{"compound": "Hf0.25Zr0.75O2 in the tetragonal P42/nmc structure with La replacing 12.5% of the cations, charge-balanced by vacancies on 3.12% of the O sites", "system": "stress-free, one quasi-random Zr21Hf7La4O62 cell", "method": "r2SCAN+rVV10", "remark": "the tetragonal cell is distorted, and is tetragonal only on average", "average Bader charge per La atom [e]": 2.15, "average Bader charge per Zr atom [e]": 2.69, "average Bader charge per Hf atom [e]": 2.72, "average Bader charge per O atom [e]": -1.36}